Simulation summary

| Formula | Space group | Functional | Remark | E_form [eV/atom] |
|---|---|---|---|---|
| rhombohedral ordered In0.5Al1.5O3 | R3, #146 | DFT (PBEsol) | doubtful: it includes the strain energy of another functional's geometry | -2.7 |